The reaction SiH4(g) + Cl* → H* + SiH3Cl(g) (exchange with a surface group; the two bonds swap partners) at a surface Si atom on Si(001)-(2×1)-Cl surface with the in-plane lattice strained −1.5% from its unstrained value (2.29 nm² cell) was studied in RPBE//r²SCAN+rVV10 (remark: not checked against measurements), where its adsorption energy before reaction (negative if bound) equals 0.06 eV, its reaction energy (from the separated reactants to the separated products) equals -0.22 eV and its reaction energy (from the separated reactants to the adsorbed products, before desorption) equals 0.94 eV.

Within rev-vdW-DF2//r²SCAN+rVV10, the reaction O-H* + HfCl4 → O-HfCl3* + HCl (first ligand exchange) on α-cristobalite SiO₂(101) with 4.9 single Si-OH groups per nm² (1.63 nm² cell) (remark: not checked against measurements) is found to have an adsorption energy before reaction (negative if bound) of -0.92 eV and a reaction energy (from the separated reactants to the separated products) of -0.51 eV.

Within r²SCAN+rVV10, the reaction SiH4(g) → SiH3* + H* (dissociative adsorption) at the two atoms of one dimer (bare Si and bare Si) on clean Ge(001)-2×1 terminated by a monolayer of Si (2.56 nm² cell) (remark: not checked against measurements) is found to have an adsorption energy before reaction (negative if bound) of -0.38 eV and a reaction energy (from the separated reactants to the product) of -2.24 eV.